When the point defect Rh(Ga) in hexagonal GaN (charge +1, spin 1/2, about C1 symmetry, nucleus: Ga with 4 N at 1.93 to 1.97 Å, 3.19 Å from the atom with the most spin) is calculated with r²SCAN on HSE06 geometries (remark: the isotropic part lacks core polarization; in a test radical the isotropic part was over 25% off the all-electron value), the isotropic ⁶⁹Ga hyperfine coupling a is -26.9 MHz and the axial ⁶⁹Ga hyperfine coupling b (A∥ = a + 2b) is -1.24 MHz. We ran DD-PBE0 on HSE06 geometries on Ca on Ga's site next to Si on Ga's site in beta-Ga2O3 (C2/m) (charge +1, spin 1/2, on the Ga site with 4 O at a mean 1.84 Å and the Ga site with 6 O at a mean 2.00 Å, about C1 symmetry, nucleus: Ga with 4 O at 1.81 to 1.91 Å, 1.91 Å from the atom with the most spin) (remark: the isotropic part lacks core polarization) and found that its isotropic ⁶⁹Ga hyperfine coupling a is -73.6 MHz and its axial ⁶⁹Ga hyperfine coupling b (A∥ = a + 2b) is 1.90 MHz. We ran HSE06 on the (As(Ga) + H(i)) complex in cubic GaAs (charge 0, spin 1/2, about C3v symmetry, nucleus: Ga with 4 As at 2.44 to 2.45 Å, 2.45 Å from the atom with the most spin, mean of 6 alike) (remark: this charge is never the stable one; rough, as it's sensitive to the k-mesh; the isotropic part lacks core polarization) and found that its isotropic ⁶⁹Ga hyperfine coupling a is -13.6 MHz and its axial ⁶⁹Ga hyperfine coupling b (A∥ = a + 2b) is 0.59 MHz. We ran HSE06 on Ga on Mg's site next to Ga on Mg's site in MgO (Fm-3m) (charge -1, spin 1/2, about C2h symmetry, nucleus: Ga with 5 O at 2.13 to 2.44 Å, part of the defect and with the most spin, mean of 2 alike) (remark: this charge is never the stable one; the isotropic part lacks core polarization) and found that its isotropic ⁶⁹Ga hyperfine coupling a is 5290 MHz and its axial ⁶⁹Ga hyperfine coupling b (A∥ = a + 2b) is 11.7 MHz. When Ga on In's site next to interstitial F in bixbyite In2O3 (Ia-3) (charge 0, spin 1/2, on the In site with 6 O at a mean 2.18 Å, about C1 symmetry, nucleus: Ga with 6 O at 1.93 to 2.12 Å, part of the defect, 1.95 Å from the atom with the most spin) is calculated with HSE06 (remark: the isotropic part lacks core polarization), the isotropic ⁶⁹Ga hyperfine coupling a is -90.1 MHz and the axial ⁶⁹Ga hyperfine coupling b (A∥ = a + 2b) is -1.06 MHz. When the (Si(Ga) + Va(P)) complex in zinc-blende GaP (F-43m) (charge -1, spin 1/2, about C1 symmetry, nucleus: Ga with 4 P at 2.36 to 2.37 Å, 3.99 Å from the atom with the most spin) is calculated with DD-PBE0 on HSE06 geometries (remark: a lower, rearranged state exists; the isotropic part lacks core polarization), the isotropic ⁶⁹Ga hyperfine coupling a is 126 MHz and the axial ⁶⁹Ga hyperfine coupling b (A∥ = a + 2b) is 6.05 MHz. When the point defect Rh(Ga) in ZnGaInO4 (P2/m) (Ga and Zn ordered in rows, charge 0, spin 1, about Cs symmetry, nucleus: Ga with 5 O at 1.87 to 2.19 Å, 3.35 Å from the atom with the most spin, mean of 2 alike) is calculated with PBEsol on HSE06 geometries (remark: the isotropic part lacks core polarization), the isotropic ⁶⁹Ga hyperfine coupling a is 31.0 MHz and the axial ⁶⁹Ga hyperfine coupling b (A∥ = a + 2b) is 2.02 MHz. We ran HSE06 on C on Al's site next to Ga on Al's site in α-Al2O3 (R-3c) (charge 0, spin 1/2, about C1 symmetry, nucleus: Ga with 6 O at 1.79 to 2.23 Å, part of the defect, 3.18 Å from the atom with the most spin) (remark: this charge is never the stable one; the isotropic part lacks core polarization) and found that its isotropic ⁶⁹Ga hyperfine coupling a is 62.3 MHz and its axial ⁶⁹Ga hyperfine coupling b (A∥ = a + 2b) is 3.17 MHz.